sodium lutetium sulfide in R-3m, +1.2% shear, axes [1-100] and [11-20] / PET-OMat-S (machine-learned potential) / wavenumber of the lowest-lying optical phonon at the Brillouin zone centre (negative if imaginary): 111.8 cm^-1